Calculated properties

Task: estimate the HSE result for substitutional Mg (Mg_Si) in Si (charge 0, spin 1, about C3v symmetry, nucleus: Si with 4 Si at 2.32 to 2.36 Å, 2.32 Å from the atom with the most spin, mean of 3 alike) (remark: the isotropic part lacks core polarization).
Answer: ²⁹Si isotropic hyperfine coupling constant 3.47 MHz and silicon-29 dipolar hyperfine coupling constant (A∥ − A_iso)/2 -0.83 MHz

Task: estimate the r2SCAN on HSE06 geometries result for the N–vacancy complex (N_C–V_Si) in 4H-SiC (4H polytype, charge 0, spin 3/2, on the hexagonal site of C and the quasi-cubic site of Si, about Cs symmetry, nucleus: Si with 4 C at 1.84 to 1.89 Å, 1.84 Å from the atom with the most spin, mean of 3 alike) (remark: a state with opposed spins is lower; not HSE06's ground state; the isotropic part lacks core polarization).
Answer: ²⁹Si isotropic hyperfine coupling constant 11.0 MHz and silicon-29 dipolar hyperfine coupling constant (A∥ − A_iso)/2 0.11 MHz

Q: What does DD-PBE0 on HSE06 geometries give for a Ta interstitial defect (Ta_i) in beta-Si3N4 (charge +2, spin 3/2, about S6 symmetry, nucleus: Si with 4 N at 1.70 to 1.78 Å, 2.85 Å from the atom with the most spin, mean of 6 alike) (remark: the isotropic part lacks core polarization)?
A: The ²⁹Si isotropic hyperfine coupling constant is -1.48 MHz and the silicon-29 dipolar hyperfine coupling constant (A∥ − A_iso)/2 is -0.52 MHz.